ordered Sc0.5Al0.5N (No. 12) by r2SCAN meta-GGA → cell volume per atom 12 Å^3/atom
Cu2ZnSiSSe3 (No. 8), +0.8% equibiaxial strain in (001) by DFT (PBEsol) → cell volume per atom 20 Å^3/atom
VPbO2 (No. 166) by r2SCAN meta-GGA → cell volume per atom 14 Å^3/atom
Mn4Fe2GeSi (P-4m2), at 16 GPa by DFT (PBEsol) → cell volume per atom 10 Å^3/atom
In3SbTe2 (No. 71) by HISS+SOC → cell volume per atom 29 Å^3/atom
BaSrCa2Au4Zn4 (No. 12) by DFT (PBEsol) → cell volume per atom 23 Å^3/atom
Y4InGa3Se2 (No. 6) by PET-OMAD-S (machine-learned potential) → cell volume per atom 22 Å^3/atom
BaSr3Ca4Sn4 (No. 6) by PET-MAD-S 1.6 (machine-learned potential) → cell volume per atom 36 Å^3/atom
HgZn4Te5 (R3m), -1.5% uniaxial strain along [1-100] by DFT (PBEsol) → cell volume per atom 29 Å^3/atom
Cd4HgSeTe4 (No. 82), ε_[110] = +1.2%, uniaxial by Stillinger-Weber (force field) → cell volume per atom 33 Å^3/atom
MgCd2ZnSe4 (No. 25) by r2SCAN meta-GGA → cell volume per atom 27 Å^3/atom
BaSrPdGa (No. 160) by r2SCAN meta-GGA → cell volume per atom 37 Å^3/atom
ordered Ba0.75Sr0.25Si2 (No. 155) by DFT (PBEsol) → cell volume per atom 24 Å^3/atom
ordered Sc0.5In0.5N (No. 115), ε_[001] = -1.5%, uniaxial by rSCAN → cell volume per atom 15 Å^3/atom
Sn2PtS3Se3 (No. 8), +1% equibiaxial strain in (001) by r2SCAN+rVV10 → cell volume per atom 23 Å^3/atom
CaCu (No. 63) by BEEF-vdW → cell volume per atom 25 Å^3/atom